DFT results

Randomly placed Ir atoms on Al sites in Al3Sc (space group Pm-3m) (2.9 per 100 lattice sites, or 4% of the Al sites) was studied in GGA-PBEsol, where its shortest distance from Ir to the nearest Ir equals 3.00 Å, its shortest distance from Ir to the nearest Sc equals 2.83 Å, its shortest distance from Ir to the nearest Al equals 2.68 Å, its shortest distance from Sc to the nearest Sc equals 3.98 Å, its shortest distance from Sc to the nearest Al equals 2.77 Å and its shortest distance from Al to the nearest Al equals 2.68 Å.